With DFT (PBEsol), we obtain for scandium aluminum oxide (ScAl3O6) (R3) a static dielectric constant of 12.9.

With MACE-MPA-0 (machine-learned potential), we obtain for Pb2SSe (Pmm2) a volume of 29.0 Å³ per atom.

Calculations on W2TeCrO12 (Pm) with DFT (PBE) yield a mean distance from W to its 5 nearest neighbours of 1.886 Å and a mean distance from Te to its 5 nearest neighbours of 1.921 Å.

Calculations on the (110) surface of BeZnO2 (I-42d) (9.1 Å film) with DFT (PBEsol) yield an ionization potential of 6.37 eV.

Calculations on a two-dimensional structure of lead monoselenide (PbSe) (Cmcm) (2 layers thick) with HSE06@PBE yield an ionization potential of 4.78 eV.

Calculations on the (100) face of hafnium titanate (HfTiO4) (C2/m) (5.1 Å slab) with DFT (PBEsol) yield a mean distance to the nearest neighbour of 1.939 Å, a distance between the film's outermost nuclei of 3.449 Å and a shortest distance between two atoms of 1.876 Å.

With PET-OMat-S (machine-learned potential), we obtain for the (001) surface of δ′-Ti2N (I41/amd) (4.4 Å film) a surface energy of 1.71 J/m².

With hybrid DFT (HSE06), we obtain for gamma-LiV2O5 a calculated gap between filled and empty levels of 2.646 eV and a largest spin moment on one atom of 0.985 μB.